Computed values

Crystal  Space group  Theory  Result
Zr$_{6}$ZnSn  Pm-3, no. 200  r2SCAN meta-GGA  logarithmic average phonon frequency ω$_{log}$ in r2SCAN 14.5 meV; London magnetic penetration depth of the defect-free crystal from r2SCAN 75 nm; clean-limit coherence length (r2SCAN) 63 nm; relative spread of the superconducting gap Δ$_{k}$ across the Fermi surface in r2SCAN 42 %; λ⟨ω²⟩ (r2SCAN) 173 meV²
Y$_{5}$Se$_{4}$S  R-3m, no. 166  r2SCAN meta-GGA  logarithmic average phonon frequency ω$_{log}$ in r2SCAN 11.4 meV; London magnetic penetration depth of the defect-free crystal from r2SCAN 53 nm; clean-limit coherence length (r2SCAN) 90 nm; relative spread of the superconducting gap Δ$_{k}$ across the Fermi surface in r2SCAN 58 %; λ⟨ω²⟩ (r2SCAN) 159 meV²
Tb2SeS  R-3m  r2SCAN meta-GGA  logarithmic average phonon frequency ω$_{log}$ in r2SCAN 11.8 meV; London magnetic penetration depth of the defect-free crystal from r2SCAN 57 nm; clean-limit coherence length (r2SCAN) 2392 nm; λ⟨ω²⟩ (r2SCAN) 102 meV²
Y$_{3}$SnN$_{2}$  P6$_{3}$/mmc, no. 194  r2SCAN meta-GGA  logarithmic average phonon frequency ω$_{log}$ in r2SCAN 14.8 meV; λ⟨ω²⟩ (r2SCAN) 168 meV²
niobium tin carbide MAX phase  -  r2SCAN meta-GGA  logarithmic average phonon frequency ω$_{log}$ in r2SCAN 22.7 meV; London magnetic penetration depth of the defect-free crystal from r2SCAN 43 nm; clean-limit coherence length (r2SCAN) 566 nm; relative spread of the superconducting gap Δ$_{k}$ across the Fermi surface in r2SCAN 55 %; λ⟨ω²⟩ (r2SCAN) 534 meV²
LaCoSi$_{3}$  I4mm, no. 107  r2SCAN meta-GGA  logarithmic average phonon frequency ω$_{log}$ in r2SCAN 24.8 meV; London magnetic penetration depth of the defect-free crystal from r2SCAN 61 nm; clean-limit coherence length (r2SCAN) 1257 nm; λ⟨ω²⟩ (r2SCAN) 332 meV²
La$_{2}$Pd$_{2}$In  P4/mbm, no. 127  r2SCAN meta-GGA  logarithmic average phonon frequency ω$_{log}$ in r2SCAN 8.8 meV; London magnetic penetration depth of the defect-free crystal from r2SCAN 72 nm; clean-limit coherence length (r2SCAN) 244 nm; relative spread of the superconducting gap Δ$_{k}$ across the Fermi surface in r2SCAN 42 %; λ⟨ω²⟩ (r2SCAN) 62 meV²
ScTi3N4  Pm-3m  r2SCAN meta-GGA  logarithmic average phonon frequency ω$_{log}$ in r2SCAN 32.9 meV; London magnetic penetration depth of the defect-free crystal from r2SCAN 37 nm; clean-limit coherence length (r2SCAN) 74 nm; relative spread of the superconducting gap Δ$_{k}$ across the Fermi surface in r2SCAN 66 %; λ⟨ω²⟩ (r2SCAN) 1109 meV²
Ti$_{6}$ON  P-31c, no. 163  r2SCAN meta-GGA  logarithmic average phonon frequency ω$_{log}$ in r2SCAN 26.5 meV; London magnetic penetration depth of the defect-free crystal from r2SCAN 127 nm; clean-limit coherence length (r2SCAN) 55 nm; relative spread of the superconducting gap Δ$_{k}$ across the Fermi surface in r2SCAN 21 %; λ⟨ω²⟩ (r2SCAN) 514 meV²
Ba2In7Ge  P-4m2  r2SCAN meta-GGA  logarithmic average phonon frequency ω$_{log}$ in r2SCAN 6.1 meV; London magnetic penetration depth of the defect-free crystal from r2SCAN 59 nm; clean-limit coherence length (r2SCAN) 4181 nm; λ⟨ω²⟩ (r2SCAN) 39 meV²
LaCuSb2  P4/nmm  r2SCAN meta-GGA  logarithmic average phonon frequency ω$_{log}$ in r2SCAN 8.3 meV; London magnetic penetration depth of the defect-free crystal from r2SCAN 52 nm; clean-limit coherence length (r2SCAN) 550 nm; relative spread of the superconducting gap Δ$_{k}$ across the Fermi surface in r2SCAN 141 %; λ⟨ω²⟩ (r2SCAN) 70 meV²